Computed values

otherwise H-covered Si0.25Ge0.75(001)-2×1, reaction Cl* + H* → HCl(g) (recombinative desorption) at the two atoms of one dimer (Si-Cl and Si-H), 2.51 nm² cell by RPBE//r2SCAN+rVV10 (remark: not checked against measurements; one random arrangement of the alloy) → overall reaction energy, products separated 2.42 eV, energy change of reaction up to the adsorbed products 2.38 eV, ΔE_des of the gaseous product 0.04 eV
gas-phase reaction Rh(EtCp)(C2H4)2 → Rh(C2H4)2 + EtCp by a collision-limit estimate on CCSD(T)//PBE0-D3(BJ) (remark: not checked against measurements) → log10 of an upper bound on the high-pressure rate constant in s⁻¹ at 200 °C -19.9, log10 of an upper bound on the high-pressure rate constant in s⁻¹ at 300 °C -12.8, log10 of an upper bound on the high-pressure rate constant in s⁻¹ at 400 °C -7.8